Simulation summary

α-quartz SiO2 (space group P3221), Cr on Si's site, charge 0, spin 1, about C2 symmetry, nucleus: Si with 4 O at 1.61 to 1.62 Å, 3.13 Å from the atom with the most spin, mean of 2 alike, the lower in isotropic coupling's size of 2 such by HSE (remark: the isotropic part lacks core polarization) => isotropic ²⁹Si hyperfine coupling a -4.32 MHz, axial ²⁹Si hyperfine coupling b (A∥ = a + 2b) -0.80 MHz
c-Si, Ag substitutional (Ag(Si)), charge -1, spin 1, about C3v symmetry, nucleus: Si with 4 Si at 2.35 to 2.36 Å, 3.85 Å from the atom with the most spin, mean of 6 alike by DD-PBE0 on HSE06 geometries (remark: the ground state is unsure; the isotropic part lacks core polarization) => isotropic ²⁹Si hyperfine coupling a -5.24 MHz, axial ²⁹Si hyperfine coupling b (A∥ = a + 2b) -1.74 MHz
4H-SiC, Ti–vacancy defect pair (Ti(Si)–V(C)), 4H polytype, charge +1, spin 1/2, on the hexagonal site of C and the quasi-cubic site of Si, about Cs symmetry, nucleus: Si with 4 C at 1.89 to 1.91 Å, 3.37 Å from the atom with the most spin by HSE (remark: the isotropic part lacks core polarization) => isotropic ²⁹Si hyperfine coupling a -13.7 MHz, axial ²⁹Si hyperfine coupling b (A∥ = a + 2b) -0.78 MHz
Si₂N₂O (space group Cmc2₁), N–vacancy defect pair (N(O)–V(O)), charge 0, spin 1/2, about Cs symmetry, nucleus: Si with 1 O at 1.63 Å and 3 N at 1.72 Å, 4.16 Å from the atom with the most spin, mean of 2 alike by PBEsol on HSE06 geometries (remark: the isotropic part lacks core polarization) => isotropic ²⁹Si hyperfine coupling a -6.85 MHz, axial ²⁹Si hyperfine coupling b (A∥ = a + 2b) -0.89 MHz
beta-Si3N4 (space group P63/m), O on N's site next to a vacancy of N, charge +1, spin 1/2, on the N site with 3 Si at a mean 1.73 Å and the N site with 3 Si at a mean 1.74 Å, about Cs symmetry, nucleus: Si with 3 N at 1.72 to 1.75 Å, 2.71 Å from the atom with the most spin by r2SCAN on HSE06 geometries (remark: this charge is never the stable one; the isotropic part lacks core polarization) => isotropic ²⁹Si hyperfine coupling a -252 MHz, axial ²⁹Si hyperfine coupling b (A∥ = a + 2b) -18.5 MHz